Task: estimate the HISS result for Ta on Al's site in α-Al2O3 (space group R-3c) (net spin 2 μB at charge 0 and 3 μB at charge -1) (remark: such values missed their lab check).
Answer: Franck–Condon shift d$_{FC}$ in charge state 0, from the geometry of charge state -1 1.15 eV, Huang–Rhys factor S for relaxation in charge state 0 from the geometry of charge state -1 14, energy of the effective phonon mode at charge 0, 1D configuration coordinate for the 0/-1 transition 76 meV, Franck–Condon shift d$_{FC}$ in charge state -1, from the geometry of charge state 0 1.15 eV, Huang–Rhys factor S for relaxation in charge state -1 from the geometry of charge state 0 14 and energy of the effective phonon mode at charge -1, 1D configuration coordinate for the 0/-1 transition 74 meV

Q: What does HISS give for C on Si's site next to a vacancy of O in α-quartz SiO2 (space group P3221) (net spin 1 μB at charge +1 and 0 μB at charge 0, in a metastable form at charge 0) (remark: one charge is never the lowest (negative U); such values missed their lab check)?
A: The Franck–Condon shift d$_{FC}$ in charge state +1, from the geometry of charge state 0 is 3.75 eV and the Franck–Condon shift d$_{FC}$ in charge state 0, from the geometry of charge state +1 is 3.21 eV.